K2CoPt2S4 [C2/m]
functional: r²SCAN
average Bader volume per K atom: 22.3 Å³
average Bader volume per Co atom: 12.9 Å³
average Bader volume per Pt atom: 22.6 Å³
average Bader volume per S atom: 26.7 Å³

Y2RhIrIn4 [Amm2]
functional: r²SCAN
reflectance (λ = 450 nm): 51 %
reflectance (λ = 550 nm): 48 %
reflectance (λ = 633 nm): 52 %
reflectance (λ = 650 nm): 52 %

CdHF3 [P21/c]
functional: r²SCAN shifted to the HSE06 gap
n at 589 nm along the indicatrix axis 7° from the crystallographic c axis: 1.50
index of refraction along b at a wavelength of 589 nm: 1.53
refractive index at 589 nm nearly normal to the bc plane: 1.57

Y6Si2AsTe3 [C2/m]
functional: r²SCAN+rVV10
resistivity × MFP, worst axis: 52.8 ×10⁻¹⁶ Ω m²

ZrZnIn [P63/mmc]
functional: r²SCAN
E_form: -0.4 eV/atom

Pr2O2S [P-3m1]
functional: r²SCAN
C11: 185 GPa
C12: 84.2 GPa
C13: 73.1 GPa
C33: 175 GPa
C44: 67.6 GPa
C14: -0.7 GPa

V2PtGa [P4/mmm]
functional: r²SCAN
logarithmic volume derivative of the magnetic moment: 2.16
bulk modulus: 165 GPa

Sc5GaS4 [I4/m]
functional: r²SCAN
average partial charge on scandium by Bader partitioning: 1.62 e
average partial charge on gallium by Bader partitioning: -1.84 e
average partial charge on sulfur by Bader partitioning: -1.56 e

LiBaTe2 [P4/nmm]
functional: r²SCAN+rVV10
CIELAB lightness L*: 48
redness (a*): 33
color parameter b*: 6
chroma (C*_ab): 33

YZn10Al2 [Fmmm]
functional: r²SCAN
modulus of rigidity: 57.7 GPa
modulus of elasticity: 143 GPa
lateral contraction ratio ν: 0.24
crystallographic density D_x: 6.57 g/cc
bulk modulus: 91.1 GPa
universal anisotropy index (5G_V/G_R + K_V/K_R − 6): 0.22

KIn2TiBr6 [P-1]
functional: HSE06
calculated band gap: 2.2 eV

YAg4Ga2 [Cmmm]
functional: r²SCAN
E_form: -0.3 eV/atom